HSE06 gives Cu on Hf's site in monoclinic HfO2 [P21/c] (charge +1, spin 1, about C1 symmetry, nucleus: O with 1 Cu at 1.84 Å and 2 Hf at 2.32 to 2.41 Å, with the most spin) (remark: a lower, rearranged state exists; the ground state is unsure) a ¹⁷O principal hyperfine coupling constant (smallest in magnitude) of 30.5 MHz, an intermediate-magnitude principal value of the ¹⁷O hyperfine tensor of 32.5 MHz, a ¹⁷O A-tensor eigenvalue of largest magnitude of -159 MHz and a core-polarisation term of the isotropic ¹⁷O HFCC of 58.6 MHz.

rev-vdW-DF2 predicts that Al(CH3)F2 adsorbed on Ru(0001) (remark: some starts fell apart, so it may be short-lived) has a minimum adsorbate–surface Al–Ru distance of 2.64 angstrom, a minimum adsorbate–surface F–Ru distance of 2.23 angstrom, an intramolecular Al–C bond length of the adsorbed species of 1.95 angstrom, an intramolecular C–H bond length of the adsorbed species of 1.10 angstrom and an intramolecular Al–F bond length of the adsorbed species of 1.76 angstrom.

r²SCAN+rVV10 gives layered hexagonal phase of Al$_{0.67}$Sc$_{0.33}$N containing calcium at 4.17% and silicon at 4.17% of the cation sites, constrained to stay flat (no applied stress, one SQS realization with cell contents Al$_{28}$Sc$_{16}$Si$_{2}$Ca$_{2}$N$_{48}$) an effective coordination number of Ca of 4.9, an average bond length of Ca of 2.257 angstrom, an effective coordination number of N of 4.4 and an average bond length of N of 2.015 angstrom.

RPBE-D3//r²SCAN+rVV10 gives 3-hexyne adsorbed on Si(100)-(2×1), with one H on each dimer atom (undissociated, 0.85 molecules/nm²) (remark: not checked against measurements; at best metastable, as a reacted form is lower in r2SCAN+rVV10) an E$_{ads}$ (negative for stable adsorption) of -0.37 eV.

RPBE//rev-vdW-DF2 predicts that OBO(ads) → BO(ads) + O(ads) on the Mo(110) surface (remark: not checked against measurements) has an energy of reaction with all species adsorbed separately of -0.54 eV.

a collision-limit estimate on CCSD(T)//PBE0-D3(BJ) gives the gas-phase reaction MgCl(OEt) → MgCl + OEt (remark: not checked against measurements) a log10 of an upper bound on the high-pressure rate constant in s⁻¹ at 200 °C of -25.9, a log10 of an upper bound on the high-pressure rate constant in s⁻¹ at 300 °C of -18.2 and a log10 of an upper bound on the high-pressure rate constant in s⁻¹ at 400 °C of -12.7.

r²SCAN-D4//ωB97X-D3(BJ) predicts that the gas-phase dissociative ionization e⁻ + Rh(CO)3(NO) → Rh(CO)3 + NO⁺ + 2 e⁻ (remark: not checked against measurements) has a thermochemical threshold at 0 K of 11.53 eV.

r²SCAN+rVV10 predicts that initially bare bixbyite In2O3(111), after replacing 1.7 O per nm² by S (1.78 nm² slab cell) (remark: from a provisional projection) has a mean S-In ICOHP for added S bonded to 3 In of -4.12 eV and an avg. S-In bond order from ICOBI, added S on 3 In of 0.65.

PBEsol predicts that the band of the umbrella of CH3 bonded to N (mixed with the antisymmetric deformation of CH3 bonded to N; 4 modes per cell) at the reacting site before the step O-H* + O-Hf(C5H5)(NMe2)2* → (O)2Hf(C5H5)(NMe2)* + HNMe2 (earlier: HfCp(NMe2)3 binds at O-H and loses NMe2 as HNMe2) on a-SiO$_{2}$ terminated by OH at an areal density of 4.1 nm⁻² (1.5 nm² per periodic cell) (remark: not checked against measurements; one small patch, and a learned potential made the glass; rough, from few k-points) has a total in-plane IR intensity per cell (both components added) of 27 km/mol.

LC-ωPBE-D3(BJ)/SMD//B3LYP-D4 gives the aqueous cleavage of the Si-N bond of Si(NHSiH3)3-NH2 (a cluster model of silicon nitride) by HF with acetic acid (3 further explicit waters, etchant at 1 mol/L, its parts already together, associative path) (remark: this method missed its lab check) a ΔG$_{RC}$ relative to isolated reactants (T = 25 °C) of -18.3 kJ/mol, a first transition-state free energy referenced to the reactants at infinite separation (silicon–fluorine bond formation, 25 °C) of 8.5 kJ/mol, a ΔG(INT) vs. separated reactants (adduct, 25 °C) of -45.4 kJ/mol, a Gibbs free energy change ΔG on going from the separated reactants to the second TS (Si–N scission) at 25 °C of -16.4 kJ/mol and a G$_{rel}$ of the product complex (25 °C, reference: infinitely separated reactants) of -67.2 kJ/mol.

r²SCAN + a Boltzmann size-effect model predicts that NiSi (nickel silicide) [Pmmn] (top surface (100), transport along [010], monocrystalline, completely diffuse boundary scattering, cell chosen with a < b) (remark: not checked against measurements; its bulk resistivity comes from a calculation that missed its lab check) has an electrical resistivity as a 5 nm thin film at 295 K of 21.7 μΩ·cm, an electrical resistivity as a 10 nm thin film at 295 K of 16.7 μΩ·cm and an electrical resistivity as a 20 nm thin film at 295 K of 13.8 μΩ·cm.

B2GP-PLYP-D3(BJ)//ωB97X-D3(BJ) gives the Ba + I dissociation channel of the isolated BaI molecule (remark: not checked against measurements; the neutral has a lower form) a BDE at 0 K of 3.49 eV.